Calculated properties

| Formula | Symmetry | System | Functional | σ_BEEF-vdW(ΔE_ads(H)) [eV] |
|---|---|---|---|---|
| GaIn3Ir4B2 | C2, #5 | (010) face | the study of adsorption in BEEF-vdW (on RPBE's structures) | 0.09 |
| La2Pt2InSnGe2 | Immm | (001) surface | the study of adsorption in BEEF-vdW (on RPBE's structures) | 0.12 |